With r2SCAN + one-dimensional multiphonon theory with HSE06 coupling, we obtain for Ru in an interstitial position (Ru_{i}) in monoclinic HfO2 [P2_1/c] (net magnetization 0 μB (q = 0), 1 μB (q = -1), metastable geometry for q = -1) (remark: one charge is never the lowest (negative U); from an extrapolated curve; near or past the s-wave limit, so it only shows fast capture; such values missed their lab check badly, and real capture can be far faster) an electron trapping cross-section at room temperature, direct multiphonon mechanism, trap charge 0 before capture of 7.8e-15 cm².